{"formula": "a-SiBCN containing 8 at.% H (Si₂₈B₂₄N₅₄C₈H₁₀ cell)", "case": "reaction B-C + H2 → B-H + H-C of one molecule with one B-C bond, at one 1.42 Å bond picked for a low product, with the attacked B bonded to 1 N and 1 C, and the leaving C to 1 B and 2 Si at angles of 117° and 125° to the bond", "xc": "PBE0-D3(BJ) on r2SCAN+rVV10 geometries", "remark": "the glass is a bond-switching model; this glass's gap and easiest reactions may be those of defects; the attacked bond doesn't fully break", "calculated gamma-point energy gap of the simulation cell at the TS geometry [eV]": 3.62, "calculated zone-center band gap of the reacted supercell [eV]": 4.53}
{"formula": "the gas-phase reaction MoOF4 + SiH(NH2)3 → MoH(OSi(NH2)3)F4", "case": "second reactant: a molecular model of a hydride on nitride; surface modeled: silicon nitride", "xc": "ωB97M-V//ωB97X-D3(BJ) (ωB97X-V for some structures)", "remark": "not checked against measurements; the new group bends back onto the metal, which a surface may not allow", "enthalpy of reaction at 298 K [kJ mol⁻¹]": -42.9, "ΔGr at 1 bar and 100 °C [kJ mol⁻¹]": 28.5, "ΔGr at 1 bar and 200 °C [kJ mol⁻¹]": 47.9, "ΔGr at 1 bar and 300 °C [kJ mol⁻¹]": 67.1, "ΔGr at 1 bar and 400 °C [kJ mol⁻¹]": 86.3}
{"formula": "amorphous InGaO_x (In/Ga = 1/1)", "case": "Ga atom (neighbours O at 1.84, 1.88, 1.91 and 1.93 Å; nearest metal Ga at 2.95 Å; 2.35 Å from the defect) at an O vacancy (charge +2; the missing O was bonded to 1 In and 2 Ga; nearest metals Ga at 2.3 Å, Ga at 2.3 Å, Ga at 2.6 Å, Ga at 2.8 Å and In at 3.1 Å)", "xc": "r2SCAN ΔSCF", "remark": "not checked against measurements; a learned potential made the glass; without the cell's charged background, about 0.2 eV higher per unit of positive charge", "XPS chemical shift ΔEb of the Ga 2p level relative to its mean in the defect-free film [eV]": 0.56}
{"formula": "antipolar Pbca HfO₂ (100) slab in vacuum (6 cation layers)", "case": "orientation given for a 10.0 × 5.2 × 5.0 Å bulk cell, top and bottom each with 2 × (O exchanged for 2 F) per 26 Å²", "xc": "HSE06 on r2SCAN+rVV10 geometries", "remark": "this method missed its lab check; the k-mesh can miss a band edge", "bulk-referenced ionization potential (average of the two surfaces) [eV]": 8.68}
{"formula": "zinc-blende gallium monoarsenide", "case": "substitutional vanadium on the Ga site, spin magnetic moments of 2 and 3 μB in charge states 0 and -1, respectively", "xc": "DFT (r2SCAN)", "remark": "one charge would lose its carrier to a band; such values missed their lab check", "PL band width W(0 K) for hole capture by the -1 state [eV]": 0.11}
{"formula": "2H-tungsten(IV) selenide", "sg": "P6₃/mmc", "case": "substitutional B on the W site", "xc": "DD-RSH-CAM", "remark": "this method missed its lab check on levels", "ZPL (e⁻ capture at q = 0) [eV]": 0.93, "E_rel (e⁻ capture at q = 0) [eV]": 0.10, "avg. phonon energy (e⁻ capture at q = 0) [meV]": 17, "lower-bound estimate of the Huang–Rhys parameter S for electron trapping in charge state 0": 5.7, "classical NMP barrier (e⁻ capture, initial charge state 0) [eV]": 1.73, "luminescence peak if a centre of charge 0 captures an electron radiatively [eV]": 0.83}
{"formula": "Ru at the Σ11 (113)[1-10] symmetric tilt grain boundary in fcc Ir", "case": "1.17 solute atoms per nm²", "xc": "RPBE", "remark": "the same calculation in r2SCAN missed its lab check; the solute's site lies off the boundary plane", "min. E_seg, E(most stable segregation site) − E(most stable site in bulk Ir) [eV]": -0.01}
{"formula": "O vacancy near the interface of HfO₂/SiO₂ on the (001) surface of Si", "case": "0.9 Å from the lower Si(001) interface (interface 4) into the amorphous SiO₂, bonded to 2 Si atoms", "xc": "DFT (r2SCAN)", "remark": "one site in one model; not converged with the cell's size; the same calculation in HSE06 missed its lab check", "effective correlation energy U for defect charge q = +1 [eV]": -1.12}
{"formula": "Ru2Al3", "sg": "I4/mmm", "case": "0.2 at.% excess Ru", "xc": "PBEsol + dilute-defect thermodynamics", "remark": "the same calculation in r2SCAN missed its lab check on diffusion in compounds; uses lower magnetic states in which it wasn't relaxed", "effective activation energy for diffusion along c via the Al antisite-vacancy pair at 300 °C (formation + migration) [eV]": 9.56}
{"formula": "bare Pt(111) slab", "case": "C atom (in C8H10O2Ru; bonded to 3 C and Ru; one of 2 alike) of the adsorbed product of the step Ru(dmbd)(CO)3 → Ru(dmbd)(CO)2* + CO* (dmbd = 2,3-dimethylbutadiene), surface concentration Γ = 0.94 nm⁻²", "xc": "r2SCAN ΔSCF on r2SCAN+rVV10 geometries", "remark": "its lab check passed, but had no case like this; the program warned about the relaxation's electronic state; the product may have lower forms; a charge-transfer final state, so the main line may lie higher", "BE(C 1s) relative to the Fermi edge with single-line experimental calibration [eV]": 284.57}
{"formula": "reaction Ti(CH3CH(CH3)O)4(g) + 3/2 [AlI3]2(g) + 5/2 H2(g) → Al3Ti(s) + 4 CH3C(CH3)O(g) + 9 HI(g)", "xc": "RPBE//rev-vdW-DF2", "remark": "this method missed its lab check, putting depositions too far uphill", "reaction energy without zero-point or thermal corrections [eV]": 13.38, "free energy change of the reaction at 200 °C, 1 bar of each gas [eV]": 6.51, "free energy change of the reaction at 300 °C, 1 bar of each gas [eV]": 5.28, "free energy change of the reaction at 400 °C, 1 bar of each gas [eV]": 4.07}
{"formula": "α-cristobalite SiO₂(101) surface with 4.9 single silanols/nm²", "case": "etch step (*O)2SiF2 + PF3(g) → (*O)SiF3 + *OPF2 (PF3 breaking the Si-O back bond; once the site has reacted with 1 HF), cell area 1.63 nm²", "xc": "rev-vdW-DF2//r2SCAN+rVV10", "remark": "r2SCAN+rVV10 missed its lab check on barriers", "barrier height ΔE‡ above the adsorbed pre-reaction complex [eV]": 1.81, "E(TS) − E(separated reactants) [eV]": 1.57, "backward activation energy Ea,b [eV]": 1.08, "overall activation barrier ΔE‡ (largest uphill difference between any state and a subsequent one) [eV]": 1.81}
{"formula": "bare TiN(100) versus amorphous Si3N4 with 4.3 NH2 and 4.3 NH per nm²", "case": "initial uptake of (1-ethyl-1,4-cyclohexadiene)(ethylbenzene)ruthenium after the inhibitor acetic acid (100 Pa; a layer with a one-molecule gap in each cell wherever it stays), precursor at 10 Pa", "xc": "transition-state theory on rev-vdW-DF2//r2SCAN+rVV10 (no better than guessing on published processes)", "remark": "this method missed its lab check on sticking probabilities; first steps on ideal surfaces, not a film's selectivity; one patch of a glass that a learned potential made; the slab has a lower form; this approach missed its lab check on selectivity; uptake on Si3N4 is rough; uptake on TiN(100) is rough", "log₁₀(r(TiN(100))/r(Si₃N₄)), T = 150 °C": -13.4, "log₁₀(r(TiN(100))/r(Si₃N₄)), T = 250 °C": -12.1, "log₁₀(r(TiN(100))/r(Si₃N₄)), T = 350 °C": -11.2}
{"formula": "single gas-phase pair of neutral Tc and Os atoms", "case": "lowest-energy state found, with respect to the isolated atoms", "xc": "scalar-relativistic LDA", "remark": "not checked against measurements; lacks spin-orbit coupling, which matters here", "E_int at R = 1.8 Å [eV]": -5.357, "E_int at R = 2 Å [eV]": -6.563}
{"formula": "gaseous Zr(iBu)(NMe2)3", "xc": "PBE0-D3(BJ)", "d_Zr-C (central atom-ligand bond) [Å]": 2.270, "d_Zr-N (central atom-ligand bond) [Å]": 2.037, "IAO atomic charge at the Zr centre [e]": 1.35, "Bader partial charge on the Zr centre [e]": 2.32}
{"formula": "WF₆ on an initially clean (101̄0) surface of AlN", "case": "molecular adsorption, coverage 1.08 nm⁻²", "xc": "rev-vdW-DF2//r2SCAN+rVV10", "remark": "not checked against measurements; partly dissociated, with a bond stretched by over 18%; at best metastable, as a reacted form is lower in r2SCAN+rVV10", "E_ads (negative for stable adsorption) [eV]": -3.51}